DFT results

| Compound | Case | Method | Remark | Thickness below which it is more stable than the wurtzite (P63mc) phase (at that phase's density) [nm] |
|---|---|---|---|---|
| free film of body-centred tetragonal (P42/mnm) GaN | bare, from bulk and surface energies alone | r2SCAN on r2SCAN+rVV10 geometries | the same calculation in r2SCAN+rVV10 missed its lab check; rough under about 2 nm | 1.5 |